First-principles data

- Cu (Fm-3m), interstitial I, I takes a site of Cu and pushes that atom out, under 1 bar of I2, if no compound forms: RPBE on rescaled r²SCAN geometries (remark: not checked against measurements; the small cell strains the interstitial, raising its energy) log₁₀ solubility of I (I/host atomic ratio) at 100 °C -80.4, log₁₀ solubility of I (I/host atomic ratio) at 400 °C -46.1, log₁₀ solubility of I (I/host atomic ratio) at 800 °C -30.1